Calculated properties

According to PBEsol on HSE06 geometries, the Ta–H complex (Ta$_\text{Hf}$–H$_\text{i}$) in ferroelectric orthorhombic hafnium oxide (charge -3, spin 1/2, about C1 symmetry, nucleus: Hf with 7 O at 2.06 to 2.19 Å, 3.48 Å from the atom with the most spin) (remark: hardly checked against measurements for such a metal; the electron may be partly the host's own; the isotropic part lacks core polarization) has a ¹⁷⁷Hf Fermi contact hyperfine interaction of 13.9 MHz and an axial part (A∥ − A$_{iso}$)/2 of the ¹⁷⁷Hf hyperfine tensor of -0.51 MHz.